Calculated properties

Task: estimate the MACE-MPA-0 (machine-learned potential) result for InAlS2 (space group #8).
Answer: Voigt–Reuss–Hill shear modulus 10.23 GPa, aggregate Young's modulus Y (VRH) 24.59 GPa, Voigt-Reuss-Hill Poisson ratio ν_VRH 0.202, isotropic aggregate VP 2.925 km s⁻¹, aggregate shear-wave velocity VS 1.788 km s⁻¹ and Debye temperature (elastic) 196.7 K

Task: estimate the MACE-MPA-0 (machine-learned potential) result for La4Sn2O (space group #139).
Answer: Voigt–Reuss–Hill shear modulus 26.31 GPa, aggregate Young's modulus Y (VRH) 67.53 GPa, stiffness matrix element C11 96.44 GPa, stiffness matrix element C12 36.79 GPa, stiffness matrix element C13 30.32 GPa and stiffness matrix element C33 82.19 GPa